DFT results

Formula  Space group  Case  Theory  ⟨v_F⟩ [×10⁵ m/s]
Mg3Pt  P63cm  r2SCAN structure  hybrid DFT (HSE06)  7.62